Computed values

At the r2SCAN with HSE06 band edges level, interstitial H in RbLuO2 in R-3m (in the growth that favours it most) shows a formation energy with Fermi level at valence band top (charge +1) of -1.17 eV and a formation energy with Fermi level at valence band top (charge -1) of 5.74 eV.

At the r2SCAN level, the (110) facet of FeSnRuO6 in No. 102 (top layer 3 O, then Fe2Sn2Ru2O6) shows a surface energy of 0.93 J/m².